DFT results

In3Se4 [R-3m]
functional: r2SCAN+D3(BJ)
a-axis lattice constant: 3.995 Å
c lattice constant: 38.28 Å
ρ: 6.217 g/cm3
average distance from each atom to its closest neighbor: 2.724 Å
average layer-to-layer distance: 12.76 Å
experiment: a = 3.964, c = 39.59 Å (layered rhombohedral)

ScPd (010) [No. 63], d_slab = 9.8 Å
functional: r2SCAN+D3(BJ)-ATM
γ_surf: 1.36 J m⁻²